Simulation summary

r2SCAN meta-GGA gives an O atom (bonded to 2 In, 1 Ga and 1 Zn at 1.91 to 2.16 Å) in InGaZnO4 in a low-density amorphous state at 5.24 g/cm³ (non-defective cell, melt-quench realization 6) (remark: such values missed their lab check; a learned potential made the glass) a ¹⁷O C_Q of -2.09 MHz and an electric field gradient asymmetry parameter of 0.31. HSE06 on r2SCAN geometries predicts that an O atom (bonded to 2 In and 1 Zn; 3.45 Å from the defect) at an O vacancy holding two H (charge +2; as one H on metal and a hydroxyl; the missing O was bonded to 1 In, 1 Ga and 2 Zn; nearest metals Ga at 1.8 Å, Zn at 2.1 Å, In at 2.5 Å, Zn at 2.9 Å and Zn at 3.5 Å) in amorphous indium gallium zinc oxide with an atomic ratio of In:Ga:Zn = 4:2:3 (remark: such values missed their lab check; a learned potential made the glass) has a ¹⁷O C_Q of -4.27 MHz. HSE06 on r2SCAN geometries gives an O atom (bonded to 2 In, 1 Ga and 1 Zn; 3.74 Å from the defect) at interstitial H (charge -1; as a hydroxyl; nearest metals Zn at 2.3 Å, In at 2.5 Å, Ga at 2.6 Å, In at 2.8 Å and In at 3.4 Å) in amorphous indium gallium zinc oxide with an atomic ratio of In:Ga:Zn = 3:2:1 (remark: such values missed their lab check; a learned potential made the glass; it may ionize in a larger cell; metals trap two of the electrons, and in HSE06 such forms are almost never as stable as charge +1) a ¹⁷O C_Q of -3.70 MHz. r2SCAN meta-GGA predicts that an O atom (bonded to 1 In, 1 Ga and 1 Zn; 3.91 Å from the defect) at an O vacancy holding one H (charge -1; as H on metal; the missing O was bonded to 1 In and 2 Ga; nearest metals In at 1.6 Å, Ga at 1.7 Å, Ga at 2.0 Å, Zn at 3.4 Å and In at 3.8 Å) in amorphous indium gallium zinc oxide with an atomic ratio of In:Ga:Zn = 1:2:1 (remark: such values missed their lab check; a learned potential made the glass; metals trap two of the electrons, and in HSE06 such forms are almost never as stable as charge +1) has a ¹⁷O C_Q of 3.86 MHz and an electric field gradient asymmetry parameter of 0.66. LAK on r2SCAN geometries predicts that an O atom (bonded to 4 Zn; 3.40 Å from the defect) at an O vacancy (charge +2; the missing O was bonded to 4 Zn; nearest metals Zn at 2.1 Å, Zn at 2.5 Å, Zn at 2.6 Å, Zn at 2.7 Å and Zn at 3.7 Å) in amorphous In-Zn oxide (In:Zn = 1:5) (remark: such values missed their lab check; a learned potential made the glass; includes a lasting rearrangement of the glass) has a ¹⁷O C_Q of -2.54 MHz. LAK on r2SCAN geometries predicts that an O atom (bonded to 3 Ga; 3.18 Å from the defect) at an O vacancy holding one H (charge +1; as H on metal; the missing O was bonded to 3 Ga; nearest metals Ga at 1.7 Å, Ga at 2.5 Å, Ga at 2.6 Å, Ga at 3.6 Å and Ga at 3.6 Å) in amorphous Ga2O3 (remark: such values missed their lab check; a learned potential made the glass; includes a lasting rearrangement of the glass; the sign means little, as η is near 1) has a ¹⁷O C_Q of 3.47 MHz. LAK on r2SCAN geometries predicts that an O atom (bonded to 3 In at 2.04 to 2.10 Å) (the higher in coupling of 2 such) in amorphous In-Ga-Zn oxide (In:Ga:Zn = 10:1:1) (defect-free, quenched sample 4) (remark: such values missed their lab check; a learned potential made the glass) has a ¹⁷O C_Q of 6.11 MHz. r2SCAN meta-GGA predicts that an O atom (bonded to 3 In and 1 Zn; 3.07 Å from the defect) (the highest in coupling of 3 such) at interstitial H (charge -1; as a hydroxyl; nearest metals Zn at 2.3 Å, Zn at 2.5 Å, In at 2.6 Å, In at 2.6 Å and In at 2.9 Å) in amorphous indium gallium zinc oxide with an atomic ratio of In:Ga:Zn = 3:1:2 (remark: such values missed their lab check; a learned potential made the glass; it may ionize in a larger cell; metals trap two of the electrons, and in HSE06 such forms are almost never as stable as charge +1) has a ¹⁷O C_Q of 4.21 MHz and an electric field gradient asymmetry parameter of 0.61. r2SCAN meta-GGA gives an O atom (bonded to 3 In and 1 Ga; 3.33 Å from the defect) at an O vacancy holding one H (charge -1; as H on metal; the missing O was bonded to 2 In and 2 Zn; nearest metals Ga at 1.6 Å, In at 1.6 Å, Zn at 2.1 Å, Ga at 3.2 Å and Zn at 3.4 Å) in amorphous indium gallium zinc oxide with an atomic ratio of In:Ga:Zn = 3:1:1 (remark: such values missed their lab check; a learned potential made the glass; it may ionize in a larger cell; metals trap two of the electrons, and in HSE06 such forms are almost never as stable as charge +1) a ¹⁷O C_Q of -2.82 MHz and an electric field gradient asymmetry parameter of 0.67. r2SCAN meta-GGA gives an O atom (of a hydroxyl; neighbours In at 2.17 Å (which has 5 O), In at 2.19 Å (5 O), In at 2.61 Å (6 O); H at 0.971 Å; 0.97 Å from the defect) at an O vacancy holding two H (charge +2; as one H on metal and a hydroxyl; the missing O was bonded to 4 In; nearest metals In at 1.9 Å, In at 2.2 Å, In at 2.3 Å, In at 2.5 Å and In at 3.7 Å) in amorphous In2O3 (remark: such values missed their lab check; a learned potential made the glass) a ¹⁷O C_Q of -5.78 MHz and an electric field gradient asymmetry parameter of 0.81. HSE06 on r2SCAN geometries gives an O atom (bonded to 1 In, 1 Ga and 1 Zn; 2.75 Å from the defect) at interstitial H (charge +1; as a hydroxyl; nearest metals Zn at 2.5 Å, Zn at 2.6 Å, In at 2.6 Å, In at 2.6 Å and In at 2.8 Å) in amorphous indium gallium zinc oxide with an atomic ratio of In:Ga:Zn = 5:1:6 (remark: such values missed their lab check; a learned potential made the glass) a ¹⁷O C_Q of 4.25 MHz. HSE06 on r2SCAN geometries gives an O atom (bonded to 2 In and 2 Ga; 3.47 Å from the defect) at interstitial H (charge -1; as a hydroxyl; nearest metals Ga at 2.4 Å, Ga at 2.5 Å, In at 2.6 Å, Ga at 2.7 Å and In at 2.9 Å) in amorphous indium gallium zinc oxide with an atomic ratio of In:Ga:Zn = 1:4:1 (remark: such values missed their lab check; a learned potential made the glass; metals trap two of the electrons, and in HSE06 such forms are almost never as stable as charge +1; includes a lasting rearrangement of the glass) a ¹⁷O C_Q of 2.87 MHz.